Computed values

Ag1 Mg1 Rb1 Te2, (100) thin film, about 9 Å thick by LDA+SOC => VBM depth below vacuum 4.37 eV
Ga4 Ge1 Sb2 Te1 [I$\bar{4}$2m], (100) surface plane, 15.1 Å film by HISS => VBM depth below vacuum 4.67 eV
CsRbCd2P2 [P-3m1], (11-20) surface, 4.4 Å film by mBEEF => VBM depth below vacuum 2.32 eV
CaAl2Si2-type BaMg$_2$As$_2$, (11$\bar{2}$0) surface plane, 8.9 Å film by r2SCAN meta-GGA => VBM depth below vacuum 4.18 eV